First-principles data

Formula & Case & Theory & Remark & Shortest bond length Hf-Br [Å] & Longest bond length Hf-Br [Å] & Bond length Hf-O (to the surface) [Å] & Height above the adsorbate-free surface's top heavy atom [Å] \\
\hline
α-cristobalite SiO2(101) slab terminated by 2.4 Me3SiO and 2.4 OH groups per nm² of surface & Hf atom (bonded to 4 Br, and to O of the surface) of intact adsorbed HfBr4, 0.61 nm⁻² coverage & r²SCAN+rVV10 & one of several forms of this termination & 2.43 & 2.55 & 2.29 & -1.2 \\